According to HSE06, a neutral F interstitial in In2NAs (P1) (24-atom cell, from the pure elements) (remark: doubtful: it includes the strain energy of another functional's geometry) has a formation energy E_f of -2.2 eV.